First-principles data

compound, symmetry, system, theory, remark, result
polar Pca2₁ phase of Hf0.5Zr0.5O2 with 3.12 cat.% Zn and compensating vacancies on 1.56% of O sites, -, "(001) film at -2% biaxial strain, one quasi-random Zr16Hf15ZnO63 cell, uniform polarization reversal through the tetragonal structure", r²SCAN, the same calculation in r2SCAN+rVV10 missed its lab check; real films switch at far lower fields, intrinsic coercive field from the path's steepest slope (forward) 11.7 MV/cm; intrinsic coercive field from the path's steepest slope (backward) 10.3 MV/cm
tetragonal Ru2Al3, I4/mmm, "Ti diffusion via vacancies, on Al's site, paired with a vacancy of Al", RPBE on r2SCAN geometries, "not checked against measurements; a lower, disordered structure isn't counted", solute-vacancy binding energy (positive if they attract) -0.01 eV
BN, F-43m, "interstitial Si, charge +2, no free-carrier scattering, 1e20 defects/cm³", r2SCAN + T-matrix and Boltzmann transport, this method missed its lab check on dopants that give free carriers; the defect's scattering is probably a little low, reduction of the lattice thermal conductivity at 300 K 73 %; added thermal resistivity at 300 K 3.3 m K/kW
dissociation of MoF5* into MoF4* and F* on the Si-terminated Mo3Si(110) surface precovered with 8.9 Si atoms/nm², -, 1.35 nm² cell, RPBE//rev-vdW-DF2, -, "activation barrier from the adsorbed reactant 0.13 eV; energy of the transition state relative to the gas-phase reactant -0.63 eV; energy of the transition state less that on the clean surface, both relative to the gas 0.73 eV"
Co/Si-terminated CoSi2(110) with one Si atom in the outermost plane replaced by H, -, "H sits at the side of the vacancy, whose formation is included", BEEF-vdW on rescaled rev-vdW-DF2 geometries, "the same calculation in rev-vdW-DF2 missed its lab check on pure metals; metastable, as the impurity lies lower away from the site", "substitution energy (H taken from gaseous ½ H2, Si returned to solid Si) 1.18 eV; segregation energy (from the like site 3.8 Å deep, negative if this site is favored) -0.82 eV"
intermediate of the gas-phase ligand exchange Ta((CH3)3CN)(N(CH3)2)3 + AlH(CH3)2 → TaH((CH3)3CN)(N(CH3)2)2 + Al(N(CH3)2)(CH3)2, -, "singlet, with both the old and the new bonds", r2SCAN-D4//ωB97X-D3(BJ), not checked against measurements, enthalpy at 298 K relative to the separated reactants -150.4 kJ/mol
amorphous indium zinc oxide with an atomic In:Zn ratio of 1:1, -, "O atom (bonded to 1 In and 3 Zn; 3.16 Å from the defect) at interstitial H (charge -1; as H on metal; nearest metals In at 1.8 Å, Zn at 2.6 Å, In at 3.1 Å, Zn at 3.1 Å and Zn at 3.1 Å)", r²SCAN, such values missed their lab check; a learned potential made the glass; usually not the lowest form at this charge, quadrupole coupling C_Q of ¹⁷O -2.68 MHz; field-gradient asymmetry η 0.21
the reaction Al(CH3)2Cl* → Al(CH3)Cl* + CH3* on Al/Ir-terminated IrAl(110) precovered with 9.8 F per nm², -, 1.02 nm² cell, optB88-vdW//rev-vdW-DF2, "the same calculation in rev-vdW-DF2 missed its lab check on clean surfaces' barriers; the layer has a lower arrangement that the search missed; the barrier may be too high, as the path starts above the reactants' lowest state; the saddle has no imaginary mode on a rigid slab; the surface itself rearranges; the layer rearranges into a higher form than its reference, and a lower one may exist; the search may have missed a lower arrangement of the layer; may include a further rebuilding of the surface; an earlier saddle may be higher; further bonds break past the saddle", energy of the transition state relative to the gas-phase reactant -1.96 eV